r2SCAN+SOC predicts that p-type transport in orthorhombic Mg$_{2}$GaSbN$_{4}$ (space group Pmn2$_{1}$) has a thermopower at 600 K for a doping level of 1e+18 cm⁻³ of 762 μV/K, a thermopower at 600 K for a doping level of 1e+19 cm⁻³ of 563 μV/K, a thermopower at 600 K for a doping level of 1e+20 cm⁻³ of 367 μV/K and a thermopower at 600 K for a doping level of 1e+21 cm⁻³ of 184 μV/K.